wurtzite GaN with Sc on 33.3% of the cation sites, stress-free, one quasi-random Ga32Sc16N48 cell by r2SCAN+rVV10 (remark: not checked against measurements) → thickness-mode electromechanical coupling coefficient kt² 10.1 %
the reaction SiF3I* → SiF3* + I* on Si-terminated tetragonal MoSi2(112) by RPBE//rev-vdW-DF2 (remark: not checked against measurements) → energy of reaction with all species adsorbed separately -1.41 eV
Si–Si bond scission in Si(SiH3)2(OH)-SiH3 (Si cluster model) by aqueous HF in the presence of HCl, 1 M pre-complexed etchant, +3 explicit H2O, associative route by r2SCAN-D4/SMD//B3LYP-D4 (remark: this method missed its lab check) → effective activation Gibbs energy at 25 °C (maximum rise above the lowest preceding minimum, reactants included) 120.3 kJ/mol, log10 of the Eyring rate constant per bond (s⁻¹) at 25 °C and 1 M preassociated etchant -8.3
the gas-phase dissociative ionization e⁻ + FeF(CO)3 → Fe(CO)3 + F⁺ + 2 e⁻ by ωB97M-V//ωB97X-D3(BJ) (remark: not checked against measurements; far from the other functionals; a ground state's spin is unsure) → thermochemical onset at 0 K 22.11 eV
monoclinic (P21/c) HfO2 with Gd on 3.12% of the cation sites and Ta on 3.12% of the cation sites, stress-free, one quasi-random Hf30GdTaO64 cell by r2SCAN+rVV10 → average transverse effective charge Z*T of Gd 3.98 e, average transverse effective charge Z*T of Hf 5.15 e, average transverse effective charge Z*T of Ta 6.17 e, average transverse effective charge Z*T of O -2.57 e
gas-phase dissociative electron attachment e⁻ + AlCl2(dmp) → AlCl(dmp) + Cl⁻, dmp: 3-dimethylaminopropyl by B2GP-PLYP-D3(BJ)//ωB97X-D3(BJ) (remark: not checked against measurements) → thermochemical onset at 0 K 1.90 eV
(0001)-oriented β-Si3N4 with surface concentrations of 6.0 × 10¹⁴ NH2/cm² and 6.0 × 10¹⁴ NH/cm², F atom (in F4H2MoN; bonded to Mo) of the adsorbed product of the step N-MoF5* + NH3 → N-MoF4(NH2)* + HF (earlier: MoF6 binds at N-H and loses F as HF), coverage = 0.67/nm2 by r2SCAN on r2SCAN+rVV10 geometries (remark: the product may have lower forms) → ground-state Bader charge of F -0.67 e
a-InGaZnO4 (cooling rate 3 K/ps), O atom (bonded to 1 Ga and 3 Zn; 2.99 Å from the defect) at an O vacancy holding one H (charge -1; as H on metal; the missing O was bonded to 2 In and 1 Zn; nearest metals In at 1.8 Å, In at 1.8 Å, Zn at 2.0 Å, Ga at 3.0 Å and Ga at 3.4 Å) by DFT-r2SCAN (remark: not checked against measurements; a learned potential made the glass; metals trap two of the electrons, and in HSE06 such forms are almost never as stable as charge +1; without the cell's charged background, about 0.2 eV higher per unit of positive charge; with the core hole its sign may differ) → O 1s BE shift (initial state only) vs. mean O BE of the defect-free film 0.55 eV, initial-state O 1s core-level binding energy shift relative to the same atom in the defect-free structure -0.16 eV
amorphous In-Ga-Zn-O (In:Ga:Zn = 5:1:3), O atom (bonded to 3 In and 1 Zn; 3.52 Å from the defect) at interstitial H (charge -1; as H on metal; nearest metals Zn at 1.7 Å, In at 2.0 Å, In at 3.0 Å, Zn at 3.1 Å and In at 3.5 Å) by HSE06 on r2SCAN geometries (remark: such values missed their lab check; a learned potential made the glass; usually not the lowest form at this charge) → electric quadrupole coupling constant C_Q of the O-17 nucleus 0.63 MHz
fragmentation pathway [AlCl3(NH3)]⁺ → AlCl2(NH3) + [Cl]⁺ (gas phase) by ωB97M-V//ωB97X-D3(BJ) (remark: not checked against measurements) → 0 K dissociation energy 8.14 eV
AlN (space group P63mc), wurtzite structure, in biaxial tension in (0001), equal strains in the plane, free along its normal by DFT-r2SCAN → strain energy Es at biaxial strain ε = 0.8% 2.0 meV/atom, strain energy Es at biaxial strain ε = 2% 12.1 meV/atom, strain energy Es at biaxial strain ε = 4% 46.1 meV/atom, strain energy Es at biaxial strain ε = 5% 70.0 meV/atom, strain energy Es at biaxial strain ε = 6% 97.9 meV/atom, strain energy Es at biaxial strain ε = 7% 129.0 meV/atom
HCOOH(ads) → HCOO(ads) + H(ads) on Mo(110) at a Cl precoverage of 5.3 nm⁻², supercell area of 1.12 nm² by rev-vdW-DF2 (remark: this method missed its lab check on clean surfaces' barriers; the barrier may be too high, as the path starts above the reactants' lowest state; the layer rearranges into a higher form than its reference, and a lower one may exist) → transition-state energy relative to that on the clean surface, both referenced to the gas phase 0.63 eV